Computed values

At the rigid-ion Morse (force field) level, ordered Sn₀.₅Si₀.₅O₂ (Cmmm) (Pm order with 67% unlike pairs) shows a total energy with respect to the Pmn21-ordered phase of -8.444 meV/atom. According to PET-OMat-S (machine-learned potential), ordered Cd₀.₅Zn₀.₅Bi₂ (F222) has a lowest optical phonon frequency at Γ (imaginary shown as negative) of 12.17 cm^-1.